Computed values

Ni7MnMg4 (Cmm2), near pair | r²SCAN | minimum distance between the two manganese atoms: 2.554 angstrom
Co7MnIr4W4 (Pm), mid pair | r²SCAN | minimum distance between the two manganese atoms: 4.256 angstrom
Hg7MnS8 (Fmm2), near pair | r²SCAN | minimum distance between the two manganese atoms: 4.115 angstrom